Nb₂Co (I4/mcm) was studied in HSE06, where its D(E) averaged from about 0.4 eV below to about 0.4 eV above EF equals 0.696 states/eV per atom.

B1 cadmium oxide was studied in PBEsol+D3(BJ), where its D(E) averaged from about 0.4 eV below to about 0.4 eV above EF equals 0.276 states/eV per atom.

Within PBEsol, ReMoB₂ (P2/c) (2/2 superlattice) is found to have a D(E) averaged from about 0.4 eV below to about 0.4 eV above EF of 0.503 states/eV per atom.

Within rSCAN, ordered Ga₀.₅Al₀.₅O (R3̄m) is found to have a D(E) averaged from about 0.4 eV below to about 0.4 eV above EF of 0.022 states/eV per atom.

Within vdW-DF-cx, CoPdMn2 (R-3m) is found to have a D(E) averaged from about 0.4 eV below to about 0.4 eV above EF of 1.251 states/eV per atom, a degree of spin polarisation around EF of 17.13 % and a largest local spin magnetic moment μ_spin of 2.980 μ_B.

Within optB88-vdW, Ta2Si (I4/mcm) is found to have a D(E) averaged from about 0.4 eV below to about 0.4 eV above EF of 0.596 states/eV per atom.

Ir₄GaSn₂Pb (P6̄m2) (2/2 superlattice) was studied in SCAN+rVV10, where its D(E) averaged from about 0.4 eV below to about 0.4 eV above EF equals 0.485 states/eV per atom.

cubic barium metaplumbate (Pm3̄m) was studied in r2SCAN, where its D(E) averaged from about 0.4 eV below to about 0.4 eV above EF equals 0.333 states/eV per atom.

YSi₃ (Cmcm) was studied in HSE06, where its D(E) averaged from about 0.4 eV below to about 0.4 eV above EF equals 0.281 states/eV per atom.

Fe3Cd (Pm-3n) was studied in PBEsol, where its D(E) averaged from about 0.4 eV below to about 0.4 eV above EF equals 0.950 states/eV per atom, its degree of spin polarisation around EF equals -52.55 %, its largest local spin magnetic moment μ_spin equals 2.426 μ_B, its spin-orbit-induced magnetic anisotropy energy (positive for an easy axis) equals 0.000 meV per atom, its magnetocrystalline anisotropy energy density (positive for an easy axis) equals 0.000 MJ/m³ and its μ_orb of the most magnetic element equals 0.058 μ_B.

Pd₃Se (Cmcm) was studied in PBEsol, where its D(E) averaged from about 0.4 eV below to about 0.4 eV above EF equals 0.619 states/eV per atom and its highest Γ-point phonon frequency of the simulation cell equals 264.6 cm^-1.

Within PBEsol, zincblende gallium bismuthide (F4̄3m) is found to have a D(E) averaged from about 0.4 eV below to about 0.4 eV above EF of 0.129 states/eV per atom.

ordered MnCo₂Si₀.₅Ge₀.₅ (P4/mmm) (1/1 superlattice) was studied in mBEEF, where its D(E) averaged from about 0.4 eV below to about 0.4 eV above EF equals 0.313 states/eV per atom, its degree of spin polarisation around EF equals 85.64 % and its largest local spin magnetic moment μ_spin equals 3.302 μ_B.

Nb₂NiPt (Pmm2) (1/1 superlattice) was studied in r2SCAN, where its D(E) averaged from about 0.4 eV below to about 0.4 eV above EF equals 0.911 states/eV per atom.

Within BEEF-vdW, U₂SbAsSe₂ (P4̄m2) (1/1 superlattice) is found to have a D(E) averaged from about 0.4 eV below to about 0.4 eV above EF of 1.475 states/eV per atom, a degree of spin polarisation around EF of 83.72 % and a largest local spin magnetic moment μ_spin of 2.503 μ_B.

ordered ScIr₂Sn₀.₅Ge₀.₅ (P4/mmm) (1/1 superlattice) was studied in r2SCAN, where its D(E) averaged from about 0.4 eV below to about 0.4 eV above EF equals 0.235 states/eV per atom.